DFT results

WCoB3 [Cmcm], (101) surface, no spin
functional: r2SCAN
surface energy σ: 1.51 J m-2

KBaScWO₆(100) slab [F4̄3m]
functional: PBEsol
surface energy σ: 1.04 J m-2

anti-Ruddlesden-Popper Sr4P2O [I4/mmm], (001) surface
functional: r²SCAN+rVV10
surface energy σ: 0.71 J m-2

PdSn2 [P4/mbm], (203) surface
functional: r2SCAN
surface energy σ: 0.67 J m-2

magnesium tungstate(211) slab [P4̄3m]
functional: r2SCAN
surface energy σ: 0.73 J m-2

Ba₂SrMg₂Cu₂P₄(101̄2) slab [P3̄m1]
functional: r2SCAN
surface energy σ: 0.65 J m-2

Pb3Hf2O10 [P21/c], (40-1) surface
functional: r2SCAN
remark: perhaps lowered by a distortion
surface energy σ: 1.22 J m-2

SbSeCl(101̄3) slab [P321]
functional: r²SCAN+D4
remark: perhaps lowered by a distortion
surface energy σ: 0.15 J m-2